Calculated properties

Calculations on an N atom (in C2H6N; bonded to 2 C, and to Hf of the surface) of the adsorbed product of the step ZrCp(NMe2)3 → Zr(C5H5)(NMe2)2* + NMe2* on clean monoclinic HfO2(-111) surface (coverage 0.76 × 10¹⁴ cm⁻²) with HSE06 ΔSCF on r2SCAN+rVV10 geometries (remark: not checked against measurements; the product may have lower forms) yield a N 1s BE shift relative to the average over 3 N atoms with 2 C and one Zr neighbor in free ZrCp(NMe2)3 molecules of -0.66 eV.
Calculations on a Cd dopant on a Ga site adjacent to a Ga-site vacancy in gallium nitride (GaN) (net magnetization 2 μB (q = -2), 1 μB (q = -3)) with DD-r2SCAN + one-dimensional multiphonon theory with HSE06 coupling (remark: the pair isn't bound at some charges; such values missed their lab check badly, and real capture can be far faster) yield a σn (direct multiphonon, 300 K, q = -2) of 5.6e-22 cm².
With r2SCAN+rVV10, we obtain for a zero-bias junction of w-Zn0.67Mg0.33O(0001) with C-terminated TaC(111) on both sides (8 cation monolayers, zigzag-chain minority-cation order, rs-TaC epitaxially strained to the film, abrupt interfaces, single-domain state, values for the interface that P points away from) (remark: not checked against measurements) a surface density of contacts between the film's Mg and the electrode's Ta of 11.0 per nm², a minimum distance between Mg in the film and Ta in the electrode of 3.54 Å and a mean contact distance between the film's magnesium and the electrode's tantalum atoms of 3.56 Å.
Calculations on the elementary step WO2Cl2* → WOCl2* + O* on the Si termination of tetragonal WSi2(112) at 5.6 nm⁻² I precoverage (1.24 nm² surface supercell) with harmonic transition-state theory on rev-vdW-DF2 (remark: this method missed its lab check on clean surfaces' barriers; the surface itself rearranges; counts from the reactant's rearranged layer; the top may be too high, as its layer is in a higher form than the reactant's; may include a further rebuilding of the surface; may be too fast, as any rise to the separated fragments isn't counted) yield a log10 of the unblocked reaction probability per gas-surface encounter at 300 °C (no blocking by the layer) of -1.9.
Calculations on the reaction of F⁻ in water that breaks the Si-O bond of Si(CH2CH2CF3)(CH3)2-OSiH3 (cluster model of a silylated oxide or low-k film) (associative attack at 1 molar etchant, with 3 more water molecules included explicitly) with ωB97M-V/SMD//B3LYP-D4 (remark: this method missed its lab check) yield a Gibbs energy of activation at 25 °C taken as the largest increase from the reactants or any preceding minimum of 85.1 kJ mol⁻¹, a log10 of the Eyring rate constant per bond (s⁻¹) at 25 °C and 1 M etchant of -2.1 and a common logarithm of the per-bond second-order rate constant k2 in L mol⁻¹ s⁻¹ (Eyring theory, 25 °C, infinite dilution) of -2.1.
With LAK on r2SCAN geometries, we obtain for an O atom (bonded to 2 In and 2 Zn at 1.99 to 2.22 Å) in amorphous In-Zn mixed oxide with a molar In-to-Zn ratio of 1:2 (defect-free, melt-quenched sample 5) (remark: such values missed their lab check; a learned potential made the glass) a ¹⁷O quadrupole coupling C_Q (eQV_zz/h) of 2.54 MHz.
With LAK with a full core hole on r2SCAN geometries, we obtain for an O atom (neighbours Ga at 1.85 Å (which has 5 O), Ga at 1.91 Å (6 O), In at 2.07 Å (6 O)) in amorphous In-Ga mixed oxide with a molar In-to-Ga ratio of 1:2 (melt-quench model no. 1, without defects, 1 eV smearing, energy calibration from the experimental ZnO peak position) (remark: such values missed their lab check; a learned potential made the glass) an oxygen K-edge photoabsorption onset (defined by σ reaching 0.25 Mb) of 532.22 eV, a normalized first moment of the O K-edge XAS spectrum over 528–548 eV of 539.10 eV, an energy of the 1st of 5 peaks in the oxygen K-edge X-ray absorption spectrum of 533.7 eV, a position of the 2nd of 5 oxygen K-edge absorption peaks of 534.9 eV, an O K-edge XAS peak energy E_peak (3rd of 5) of 538.8 eV and a photon energy of the 4th of 5 absorption maxima at the oxygen K edge of 540.4 eV.
Calculations on S trapped at a vacancy of N in Ta2N [P-31m] (the lowest of the inequivalent N sites, S next to 6 Ta, including the vacancy's formation, S taken from H2S with release of H2, removed N referred to the pure element) with r2SCAN meta-GGA (remark: not checked against measurements) yield an energy of solution ΔE_sol (ZPE not included) of 3.65 eV and a ZPE-corrected solution energy of 3.60 eV.
Calculations on N-on-O substitutional defect near the amorphous Al2O3/amorphous InGaZnO4 heterointerface (d = 0.4 Å from interface 2 into a-Al2O3, first shell 2 Al / 2 In) with r2SCAN meta-GGA (remark: one site in one model; includes a wider rearrangement of the stack; not converged with the cell's size; the same calculation in HSE06 missed its lab check) yield an effective electron correlation energy, U_eff, of the defect in charge state +2 of 0.44 eV.
Calculations on the reaction RuO(EtCp)* → Ru(EtCp)* + O* on Ru(10-15) precovered with 11.8 O per nm² (1.35 nm² surface supercell) with RPBE//rev-vdW-DF2 (remark: the layer rearranges into a higher form than its reference, and a lower one may exist; the search may have missed a lower arrangement of the layer) yield an intrinsic activation energy of the surface step, from the adsorbed reactant of 1.36 eV.
Calculations on an Os dopant on an Al site in aluminum nitride (AlN) (charge -2, spin 3/2, about C3v symmetry, nucleus: Al with 4 N at 1.83 to 1.91 Å, 3.36 Å from the atom with the most spin, mean of 3 alike) with DD-PBE0 on HSE06 geometries (remark: the isotropic part lacks core polarization) yield a ²⁷Al Fermi contact coupling A_iso of 5.25 MHz and a b(²⁷Al) = (A∥ − A_iso)/2 of 0.47 MHz.
With HISS, we obtain for interstitial oxygen near the interface between amorphous Al2O3 and the underlying amorphous SiO2 (depth 3.4 Å in amorphous Al2O3 measured from interface 1, bonds to 1 O and 1 Si in the +1 charge state and to 2 Si in the -2 state) (remark: one site in one model; the defect moves or rebonds away from this site; its depth differs with its charge; the same calculation in HSE06 missed its lab check) an effective electron correlation energy, U_eff, of the defect in charge state 0 of 2.17 eV.